Q: What does rev-vdW-DF2 give for a single W-for-Si substitution 0.4 Å under the terminating Sc plane of ScSi(010) (axes c < a < b)?
A: The z(W) − z(top atoms of clean surface) is -0.26 Å, the distance of W from the ideal lattice position is 0.13 Å, the shortest W–Si distance is 2.53 Å, the shortest W–Sc distance is 2.67 Å, the Bader net atomic charge Q(W) is -1.45 e and the max. host atom displacement is 0.09 Å.

Q: What does rev-vdW-DF2 give for stepped Ir(211) with one top-plane Ir atom replaced by W?
A: The z(W) − z(top atoms of clean surface) is -0.01 Å, the distance of W from the ideal lattice position is 0.05 Å, the shortest W–Ir distance is 2.59 Å, the Bader net atomic charge Q(W) is 0.98 e and the max. host atom displacement is 0.07 Å.